Simulation summary

We ran r2SCAN on HSE06 geometries on the Ti_Si-C_Si complex in beta-trisilicon tetranitride (charge -3, spin 1/2, about C1 symmetry, nucleus: Si with 4 N at 1.70 to 1.76 Å, 2.95 Å from the atom with the most spin) (remark: the isotropic part lacks core polarization) and found that its isotropic hyperfine interaction with the ²⁹Si nucleus is -7.35 MHz and its ²⁹Si anisotropic HFCC A_aniso (A∥ = A_iso + 2A_aniso) is -0.94 MHz.